First-principles data

(0001) surface of β-Si₃N₄ terminated by F (6.0 nm⁻²) and NH (6.0 nm⁻²), etch step (*N)2SiF2 + H2O(g) → (*N)SiF2(OH) + *NH (H2O breaking the Si-N back bond; once the site has reacted with 1 HF; the site also has a dative bond to *NH2), simulation cell of 1.50 nm² by r²SCAN+rVV10 -> change in the cell's outward dipole (at the transition state, from the surface before the step) 0.01 e Å
OH/H-terminated Si₀.₅Ge₀.₅(100) (OH on Si and H on Ge in each dimer, alternating sides of the row), etch step (*Ge)2(*GeH)Si(OH) + HCl(g) → (*Ge)2SiCl(OH) + *GeH2 (HCl breaking the Si-Ge dimer bond), central Si with r(Si–O) = 1.66 Å and r(Si–Ge) = 2.39, 2.39, 2.46 Å before reaction, scissile bond 2.46 Å, A_cell = 1.22 nm² by r²SCAN+rVV10 (remark: one random arrangement of the alloy) -> change in the cell's outward dipole (after the step, with any gaseous product gone, from the surface before the step) -0.08 e Å
otherwise bare GaP(110) surface, reaction H* + H* → H2(g) (recombinative desorption) at two bonded surface atoms (Ga-H and P-H), in-plane supercell area of 1.25 nm² by r²SCAN+rVV10 -> change in the cell's outward dipole (at the transition state, from the surface before the step) -0.05 e Å, change in the cell's outward dipole (after the step, with any gaseous product gone, from the surface before the step) -0.06 e Å
amorphous SiO₂ slab carrying 4.1 F atoms per nm² of surface, etch step (*O)SiF3 + HF(g) + H2O(g) → *OH + H2O(g) + SiF4(g) (HF breaking the last Si-O back bond, with H2O as the proton's relay; once the site has reacted with 1 HF), initial d(Si-F) = 1.56, 1.57, 1.57 Å and d(Si-O) = 1.61 Å at the reacting Si, 1.61 Å bond broken, cell area 1.45 nm² by r²SCAN+rVV10 (remark: one patch of a glass that a learned potential made; one site of one small amorphous model; the saddle may be that of another motion; the surface is metastable, as it has a lower form) -> change in the cell's outward dipole (at the transition state, from the surface before the step) 0.15 e Å
F-terminated Si(110) (one F per surface Si atom), etch step H(g) → H (on the site's own Si), with the surface's Si-Si parted (the first reaction of H• near the Si-Si back bond of (*Si)(*SiF)SiF2; once the site has reacted with 1 F2), simulation cell of 1.25 nm² by r²SCAN+rVV10 -> change in the cell's outward dipole (with the products adsorbed, from the surface before the step) 0.09 e Å